hydroxylated α-cristobalite SiO2(101) (single silanols, 4.9 OH/nm²), band of the Si-O stretch of OH bonded to Al and Si (one mode per cell) at the reacting site after the step O-SiMe3* + Al2Me6 → O-Al2Me5* + SiMe4 (earlier: SiMe3(NMe2) binds at O-H and loses NMe2 as HNMe2), in-plane cell area of 1.6 nm² | GGA-PBEsol (remark: not checked against measurements; the product may have lower forms; rough, from few k-points) | total in-plane IR intensity per cell (both components added): 43 km/mol
adsorbate-free Si(001)-(2x1), band of the symmetric Ge-H stretch of GeH2 bonded to Ge (one mode per cell) at the reacting site after the step Ge2H6(g) → Ge2H5* + H* (at neighbouring atoms of two dimers in one row (bare Si and bare Ge)), in-plane cell area of 2.4 nm² | GGA-PBEsol (remark: not checked against measurements; the product may have lower forms) | surface-normal component of the infrared intensity per cell: 16 km/mol
(10-10)-oriented β-Si3N4 with 4.5 NH2 and 4.5 NH surface species per nm², band of the bend of NH bonded to two Si (mixed with the rock of CH3 bonded to N; 2 modes per cell) at the reacting site after the step N-H* + Hf(NMe2)4 → N-Hf(NMe2)3* + HNMe2, in-plane cell area of 1.3 nm² | r2SCAN+rVV10 (remark: not checked against measurements; the product may have lower forms) | surface-normal component of the infrared intensity per cell: 2.2 km/mol